In experiments on SiP2O7 (Pa-3), a = 7.48 Å (K6_1 type). SiP2O7 (space group Pa-3) was studied in rVV10, where its lattice constant a equals 7.713 Å.
As measured, Dy2S3 (Pnma) has a band gap of 1.77 eV (orthorhombic). Within r2SCAN, alpha-dysprosium sesquisulfide (remark: 4f levels left out) is found to have a calculated least direct gap of 1.10 eV.